Calculated properties

ZnHg₂Be₃S₆ in P3m1 was studied in r2SCAN, where its heat of formation equals -0.74 eV per atom.